Calculated properties

- symmetric tilt Σ3 (112)[1-10] grain boundary in CsCl-type NiAl, pulled along its normal at 0 K with the lateral lattice held, 44-site bicrystal 4.0 Å across at its narrowest with boundaries 13 Å apart, 450 eV cutoff: r2SCAN average transverse stress at the maximum normal stress, tensile positive 12.0 GPa, shear stress on the boundary plane at the highest normal stress 0.0 GPa